Simulation summary

With HSE06 hybrid DFT, we obtain for the (001) facet of calcium tantalum nitride (Ca3TaN3) (Cmcm) (slab thickness = 12.7 Å) an ionization energy of 3.3 eV.
With HISS, we obtain for the (010) facet of GaIn4PSb4 (Cm) (slab thickness = 6.7 Å) an ionization energy of 5.2 eV.
With HSE06 hybrid DFT, we obtain for the (100) facet of francium cadmium phosphide (FrCdP) (P4/nmm) (slab thickness = 20.2 Å) an ionization energy of 3.2 eV.
Calculations on the (110) facet of ordered Mg0.5Hg0.5Se (I-42d) (slab thickness = 10.6 Å) with TASK yield an ionization energy of 6.1 eV.
With mBEEF, we obtain for the (110) facet of nickel aluminum sulfide (NiAlS2) (I-42d) (slab thickness = 7.3 Å) an ionization energy of 6.0 eV.
With MS-PBEl, we obtain for the (11-20) surface of LiLuTe2 (R-3m) (10.5 Å film) an ionization energy of 4.7 eV.
With WC, we obtain for the (100) facet of arsenopyrite-type FeAsTe (slab thickness = 11.2 Å) an ionization energy of 4.7 eV.
Calculations on the (11-20) facet of AlGa3P3Sb (R3m) (slab thickness = 9.9 Å) with HSE06 hybrid DFT yield an ionization energy of 5.2 eV.
With DFT (PBEsol), we obtain for the (11-20) facet of GaBN2 (P3m1) (slab thickness = 7.2 Å) an ionization energy of 5.3 eV.
Calculations on the (100) surface of SrNiSiN (P4/nmm) (3.7 Å film) with HSE06 hybrid DFT yield an ionization energy of 2.7 eV.
With WC, we obtain for the (100) facet of Li4OBr2 (I4/mmm) (slab thickness = 3.9 Å) an ionization energy of 5.7 eV.
Calculations on the (110) facet of post-perovskite CoNaF3 (slab thickness = 5.7 Å) with r2SCAN meta-GGA yield an ionization energy of 4.9 eV.
With DFT (PBEsol), we obtain for the (11-20) facet of lead cadmium telluride (Pb3CdTe4) (R-3m) (slab thickness = 6.7 Å) an ionization energy of 4.7 eV.
With HSE06 hybrid DFT, we obtain for the (100) surface of ScCuSSe (C2/m) (6.2 Å film) an ionization energy of 5.2 eV.
Calculations on the (010) facet of strontium yttrium copper sulfide (SrYCuS3) (P21/m) (slab thickness = 7.7 Å) with HISS yield an ionization energy of 5.8 eV.
With r2SCAN meta-GGA, we obtain for the (11-20) facet of Cs-Cu-Bi compound Cs5CuBi2 (R-3m) (slab thickness = 12.9 Å) an ionization energy of 2.0 eV.
Calculations on the (010) surface of Mg3S2Se (Cc) (18.3 Å film) with DFT-LDA yield an ionization energy of 6.5 eV.
Calculations on Ti substituting for Sc in a sheet of ScI3 (1 in 8) with DFT (PBEsol) yield an ionization energy of 4.8 eV.
Calculations on the (100) facet of gallium aluminum nitride (GaAl2N3) (I-4m2) (slab thickness = 4.7 Å) with TM yield an ionization energy of 5.3 eV.
With HSE06 hybrid DFT, we obtain for the (11-20) facet of YSiO (R-3m) (slab thickness = 3.8 Å) an ionization energy of 3.7 eV.
With r2SCAN meta-GGA, we obtain for the (010) facet of HgCd4SeTe4 (Cm) (slab thickness = 4.5 Å) an ionization energy of 5.6 eV.
Calculations on the (100) facet of sodium cadmium indium sulfide (NaCd2InS4) (I-42m) (slab thickness = 12.1 Å) with DFT-LDA yield an ionization energy of 5.7 eV.
Calculations on an ultrathin sheet of TiS2I2 with DFT-LDA yield an ionization energy of 6.1 eV.
Calculations on the (101) surface of Pb2SSe (P4/nmm) (12.3 Å film) with TASK yield an ionization energy of 4.6 eV.
Calculations on a sheet of Mo2SSe2Te (Cm) (1 layer) with HSE06+D3 (remark: doubtful) yield an ionization energy of 5.8 eV.
With r2SCAN+rVV10, we obtain for the (11-20) facet of rubidium potassium sodium arsenide (RbK3Na2As2) (P3m1) (slab thickness = 10.6 Å) an ionization energy of 2.8 eV.
Calculations on the (100) surface of Zr3TiO8 (Cmmm) (10.1 Å film) with r2SCAN+D3(BJ)-ATM yield an ionization energy of 7.4 eV.
Calculations on the (110) surface of ThIrBi (F-43m) (4.8 Å film) with mTASK yield an ionization energy of 2.8 eV.
With DFT (PBEsol), we obtain for the (010) facet of barium scandium copper selenide (BaScCuSe3) (P21/m) (slab thickness = 8.0 Å) an ionization energy of 4.8 eV.
Calculations on the (101) facet of trirutile-type lithium hexafluorogermanate (slab thickness = 8.1 Å) with DFT (PBEsol) yield an ionization energy of 8.9 eV.
With HSE06 hybrid DFT, we obtain for the (100) facet of sodium nickelate (NaNiO2) (Pmmn) (slab thickness = 11.2 Å) an ionization energy of 4.5 eV.
With r2SCAN+SOC, we obtain for the (001) surface of SnGe2 (Cmcm) (3.4 Å film, hydrogen-capped) an ionization energy of 4.4 eV.